{"formula": "CaMgPd₂O₆", "sg": "Amm2", "xc": "SevenNet-l3i5+D3(BJ) (machine-learned potential)", "ΔEf [eV per atom]": -1.37}
{"formula": "CaTiSnO₅", "sg": "C2/c", "xc": "hybrid DFT (HSE06)", "cell volume per atom [Å³ per atom]": 13.3}
{"formula": "CaZrCo₂", "sg": "P4/mmm", "xc": "HLE17", "magnetic moment [Bohr magnetons per atom]": 0.23}
{"formula": "Mg₂Sn₂Se₃Te", "sg": "Cm", "case": "(100) biaxial strain, ε∥ = -3%, ε⊥ = 0", "xc": "DFT (r2SCAN)", "remark": "without LO-TO splitting", "maximum zone-center phonon frequency (no LO-TO splitting) [cm-1]": 257}
{"formula": "tellurium(VI) oxide (TeO₃)", "sg": "R3̄c", "case": "-1.5% (112̄0) biaxial strain", "xc": "r2SCAN0+SOC", "calculated min. direct gap [eV]": 4.292}
{"formula": "LiTlZrF₆", "sg": "P312", "case": "+3% (0001) biaxial strain", "xc": "DFT (r2SCAN)", "lowest Γ-point phonon frequency excluding acoustic modes (imaginary reported as negative) [cm-1]": 47.93, "average electronic part of the relative permittivity": 2.271, "directionally averaged long-wavelength refractive index": 1.507, "refractive index difference ne − no": 0.014}
{"formula": "BTe", "sg": "R-3m", "xc": "r2SCAN+D4", "cell volume per atom [Å³ per atom]": 20.9}
{"formula": "Ba₂HfZrO₆", "sg": "Fm3̄m", "xc": "DFT (PBEsol)", "cell volume per atom [Å³ per atom]": 14.5}
{"formula": "PdF3", "sg": "R-3c", "case": "+1.8% shear strain between [1-100] and [11-20]", "xc": "DFT (r2SCAN)", "average nearest-neighbour interatomic distance [Å]": 2.005, "min. Pd–1NN distance [Å]": 2.002, "longest Pd–neighbour distance in the first coordination sphere [Å]": 2.011}
{"formula": "Zr₅TiSn₂", "sg": "I4/mmm", "xc": "PBEsol+DMFT", "largest long-lived d-shell local moment in the paramagnetic state [Bohr magnetons]": 0.468, "largest unscreened (instantaneous) d-shell local moment [Bohr magnetons]": 1.695, "quasiparticle mass enhancement 1/Z": 1.101}
{"formula": "Ti3NbGa2N2", "sg": "P3m1", "xc": "DFT (PBEsol)", "C33 [GPa]": 302.4, "C44 [GPa]": 130.7, "ν (Hill average)": 0.239, "polycrystalline longitudinal elastic wave velocity vl [km s⁻¹]": 7.096, "polycrystalline shear wave velocity [km s⁻¹]": 4.155, "θD^el [K]": 584.1}
{"formula": "ScSnTe", "sg": "P4/nmm", "case": "+0.5% (001) biaxial strain", "xc": "SevenNet-0 (machine-learned potential)", "ΔE vs. the undeformed cell [meV per atom]": 0.426, "avg. in-plane stress (+ = tension) [GPa]": 0.531}
{"formula": "ScInAuAl", "sg": "Pmmm", "case": "on the lattice of ScInGaAl", "xc": "DFT (r2SCAN)", "remark": "doubtful", "⟨vF⟩ [10⁵ m/s]": 7.211}
{"formula": "PbHgS₂", "sg": "P3m1", "xc": "MS2", "remark": "doubtful: it includes the strain energy of another functional's geometry", "ΔEf [eV per atom]": -0.19}
{"formula": "BaPdInAl₂", "sg": "I4mm", "xc": "r2SCAN+SOC", "DOS within ~0.2 eV of EF [states/eV per atom]": 0.466}
{"formula": "TaNbPt8", "sg": "P4/m", "xc": "DFT (r2SCAN)", "calculated density [g/cm^3]": 19.53, "average nearest-neighbour interatomic distance [Å]": 2.773, "unit-cell parameter a [Å]": 6.303, "c [Å]": 3.926, "mean interatomic distance between tantalum and its 12 nearest neighbouring atoms [Å]": 2.792, "mean interatomic distance between niobium and its 12 nearest neighbouring atoms [Å]": 2.800}